{"formula": "4H-SiC", "sg": "P63mc", "case": "S on C's site next to a vacancy of Si, 4H polytype, charge 0, spin 1, on the hexagonal site of C and the hexagonal site of Si, about Cs symmetry, nucleus: Si with 4 C at 1.83 to 1.91 Å, 1.83 Å from the atom with the most spin, mean of 2 alike, the lower in isotropic coupling's size of 2 such", "xc": "HSE06", "remark": "the isotropic part lacks core polarization", "principal ²⁹Si hyperfine value (smallest in size) [MHz]": 11.5, "principal ²⁹Si hyperfine value (middle in size) [MHz]": 12.4, "principal ²⁹Si hyperfine value (largest in size) [MHz]": 13.1}
{"formula": "zinc-blende Si0.5Ge0.5", "case": "yttrium atom occupying a silicon lattice site (Y_Si), an ordered alloy, charge 0, spin 1/2, about Cs symmetry, nucleus: Si with 4 Ge at 2.39 to 2.40 Å, 5.5 Å from the atom with the most spin, mean of 3 alike", "xc": "HSE06", "remark": "sensitive to the k-mesh; rough, as it's sensitive to the k-mesh; the isotropic part lacks core polarization", "principal ²⁹Si hyperfine value (smallest in size) [MHz]": -21.0, "principal ²⁹Si hyperfine value (middle in size) [MHz]": -21.4, "principal ²⁹Si hyperfine value (largest in size) [MHz]": -33.1}
{"formula": "diamond cubic silicon", "case": "selenium-gallium pair (Se_Si–Ga_Si), charge 0, spin 1/2, about C3v symmetry, nucleus: Si with 4 Si at 2.36 Å, 5.84 Å from the atom with the most spin, mean of 3 alike", "xc": "HSE06", "remark": "probably depends on the cell's size; the isotropic part lacks core polarization", "principal ²⁹Si hyperfine value (smallest in size) [MHz]": -16.7, "principal ²⁹Si hyperfine value (middle in size) [MHz]": -16.8, "principal ²⁹Si hyperfine value (largest in size) [MHz]": -17.5}
{"formula": "α-quartz SiO2", "sg": "P3221", "case": "Re on Si's site, charge 0, spin 1/2, about C2 symmetry, nucleus: Si with 4 O at 1.61 to 1.62 Å, 3.11 Å from the atom with the most spin, mean of 2 alike", "xc": "HSE06", "remark": "the isotropic part lacks core polarization", "principal ²⁹Si hyperfine value (smallest in size) [MHz]": -18.9, "principal ²⁹Si hyperfine value (middle in size) [MHz]": -19.2, "principal ²⁹Si hyperfine value (largest in size) [MHz]": -24.4}
{"formula": "β-silicon nitride", "case": "titanium-silicon pair (Ti_Si–Si_N), charge +2, spin 3/2, on the N site with 3 Si at a mean 1.74 Å, about Cs symmetry, nucleus: Si with 3 N at 1.73 to 1.76 Å, 2.56 Å from the atom with the most spin, mean of 2 alike", "xc": "HSE06", "remark": "the ground state is unsure; the isotropic part lacks core polarization", "principal ²⁹Si hyperfine value (smallest in size) [MHz]": -53.6, "principal ²⁹Si hyperfine value (middle in size) [MHz]": -54.5, "principal ²⁹Si hyperfine value (largest in size) [MHz]": -72.3}
{"formula": "zircon-type hafnium silicate", "case": "titanium-boron pair (Ti_Hf–B_Si), charge 0, spin 1/2, about Cs symmetry, nucleus: Si with 4 O at 1.61 to 1.63 Å, 3.87 Å from the atom with the most spin", "xc": "HSE06", "remark": "a lower, rearranged state exists; the isotropic part lacks core polarization", "principal ²⁹Si hyperfine value (smallest in size) [MHz]": 0.96, "principal ²⁹Si hyperfine value (middle in size) [MHz]": 1.60, "principal ²⁹Si hyperfine value (largest in size) [MHz]": 1.75}